Simulation summary

| formula | case | method | remark | result |
|---|---|---|---|---|
| nonpolar Pbcn HfO2 with cation-site fractions of 6.25% W and 3.12% compensating vacancies | stress-free, one quasi-random Hf29W2O64 cell | r2SCAN+rVV10 | - | effective coordination number of W 5.4; mean bond length of W 1.896 Å; effective coordination number of Hf 5.8; mean bond length of Hf 2.082 Å; effective coordination number of O 2.8; mean bond length of O 2.062 Å |
| monoclinic Hf0.5Zr0.5O2, space group P21/c, with Y on 12.5% and W on 6.25% of cation sites | stress-free, one quasi-random Hf13Zr13Y4W2O64 cell | r2SCAN+rVV10 | - | effective coordination number of W 6.2; mean bond length of W 1.968 Å; effective coordination number of O 3.3; mean bond length of O 2.128 Å |
| Hf0.5Zr0.5O2:(Sc,W) in the polar Pca2₁ phase, on 6.25% and 3.12% of cation sites respectively | stress-free, one quasi-random Zr15Hf14Sc2WO64 cell | r2SCAN+rVV10 | - | effective coordination number of W 6.2; mean bond length of W 1.966 Å; effective coordination number of O 3.4; mean bond length of O 2.126 Å |
| t-phase Hf0.5Zr0.5O2 (space group P42/nmc) with 6.25 cation% Ca and 6.25 cation% W | stress-free, one quasi-random Hf14Zr14Ca2W2O64 cell | r2SCAN+rVV10 | the tetragonal cell is distorted, and is tetragonal only on average | effective coordination number of W 4.9; mean bond length of W 1.869 Å; effective coordination number of O 3.1; mean bond length of O 2.110 Å |